* OsAl (space group Pm3̄m), V_Os–B complex, 7 Os and 1 Al around B, with one Al hop giving V_Al + Al_Os: r2SCAN minimum B-Os distance 2.19 Å, minimum B-Al distance 2.72 Å, distance from B to the nearest ideal Al lattice site (vacant) 0.34 Å